Simulation summary

According to transition-state theory on r2SCAN+rVV10, the reaction O-H* + Si3H8 → O-SiH2(SiH3)* + SiH4 (first ligand exchange) on (101) surface of α-cristobalite SiO2 with 4.9 Q³ silanols per nm² (1.63 nm² cell) (remark: this method missed its lab check on barriers) has a log10 of the pseudo-first-order rate constant (s⁻¹) for reaction of a free site with the gas at 1 Torr and 100 °C of -17.5, a log10 of the pseudo-first-order rate constant (s⁻¹) for reaction of a free site with the gas at 1 Torr and 200 °C of -13.8, a log10 of the pseudo-first-order rate constant (s⁻¹) for reaction of a free site with the gas at 1 Torr and 300 °C of -11.3, a log10 of the pseudo-first-order rate constant (s⁻¹) for reaction of a free site with the gas at 1 Torr and 400 °C of -9.5, a log10 of the first-order rate constant in s⁻¹ for barrier crossing from the adsorbed state at 100 °C of -12.0 and a log10 of the first-order rate constant in s⁻¹ for barrier crossing from the adsorbed state at 200 °C of -7.0. According to transition-state theory on HSE06-D3(BJ)//r2SCAN+rVV10, the etch step (*Ge)(*GeH)2GeBr + HF(g) → (*Ge)(*GeH)GeBrF + *GeH2 (HF breaking the Ge-Ge chain bond) on (110)-oriented germanium in which every top surface atom carries one H atom (1.36 nm² cell) (remark: r2SCAN+rVV10 missed its lab check on barriers) has a log₁₀[r(1 Torr, 25 °C)/s⁻¹] for reaction from the gas phase (r per free site) of -35.8, a log₁₀[r(1 Torr, 250 °C)/s⁻¹] for reaction from the gas phase (r per free site) of -19.0, a log₁₀[r(1 Torr, 600 °C)/s⁻¹] for reaction from the gas phase (r per free site) of -10.0, a base-10 logarithm of the first-order rate constant in s⁻¹ for reaction of the adsorbed reactant at 25 °C of -30.5 and a base-10 logarithm of the first-order rate constant in s⁻¹ for reaction of the adsorbed reactant at 250 °C of -12.2. At the transition-state theory on HSE06-D3(BJ)//r2SCAN+rVV10 with a ωB97M-V cluster correction level, the reaction Si-H* + InMe3 → Si-InMe2* + CH4 (ligand exchange on a hydrogen-ended surface) on (110)-oriented silicon with H termination (1 H per surface Si) (1.25 nm² cell) (remark: not checked against measurements) shows a log10 of the pseudo-first-order rate constant (s⁻¹) for reaction of a free site with the gas at 1 Torr and 100 °C of -14.5, a log10 of the pseudo-first-order rate constant (s⁻¹) for reaction of a free site with the gas at 1 Torr and 200 °C of -11.4, a log10 of the pseudo-first-order rate constant (s⁻¹) for reaction of a free site with the gas at 1 Torr and 300 °C of -9.4, a log10 of the pseudo-first-order rate constant (s⁻¹) for reaction of a free site with the gas at 1 Torr and 400 °C of -7.9, a log10 of the first-order rate constant in s⁻¹ for barrier crossing from the adsorbed state at 100 °C of -8.2 and a log10 of the first-order rate constant in s⁻¹ for barrier crossing from the adsorbed state at 200 °C of -3.9. According to transition-state theory on RPBE//r2SCAN+rVV10, the reaction N-SiH2(NHtBu)* + NH2 → N-SiH2(NH2)* + NHtBu (ligand's substitution by a radical; following N-H* + SiH2(NHtBu)2 → N-SiH2(NHtBu)* + tBuNH2; the grafted Si is bonded to one NH of the surface) on β-phase Si3N4(0001) with surface group densities of 6.0 nm⁻² (NH2) and 6.0 nm⁻² (NH) (1.50 nm² cell) (remark: not checked against measurements; a barrierless path may exist) has a log10 of the gas-surface reaction rate in s⁻¹ per free site at a reactant gas pressure of 1 Torr and 100 °C of -1.3, a log10 of the gas-surface reaction rate in s⁻¹ per free site at a reactant gas pressure of 1 Torr and 200 °C of -0.6, a log10 of the gas-surface reaction rate in s⁻¹ per free site at a reactant gas pressure of 1 Torr and 300 °C of -0.1 and a log10 of the gas-surface reaction rate in s⁻¹ per free site at a reactant gas pressure of 1 Torr and 400 °C of 0.3.